Calculated properties

| formula | system | functional | remark | frozen-atom removal energy (to take neutral HfBr far away with every atom frozen) [eV] |
|---|---|---|---|---|
| initially bare monoclinic HfO2(-111), then modified (O replaced by 2 Br: 3.1 per nm²) | recoil ejection of HfBr from the surface, kick along the outward normal to the group HfBr as a whole with ligands that it shared with its neighbours, which has 4 Hf-O, 1 Hf-Br and 1 Br-Hf bonds to the surface and whose Hf lies 2.50 Å below the highest atom, 1.31 nm² cell at 0 K | RPBE on r²SCAN geometries | not checked against measurements | 16.61 |